{"compound": "a-InGaZnO₄ model prepared by cooling at 270 K/ps", "system": "Zn atom (bonded to 4 O; 2.03 Å from the defect) at an O vacancy (charge +2; the missing O was bonded to 1 In, 1 Ga and 1 Zn; nearest metals Zn at 2.0 Å, In at 2.3 Å, Ga at 2.5 Å, Zn at 3.1 Å and In at 3.3 Å)", "method": "HSE06 on r²SCAN geometries", "remark": "such values missed their lab check; a learned potential made the glass", "quadrupole coupling C_Q of ⁶⁷Zn [MHz]": 46.7}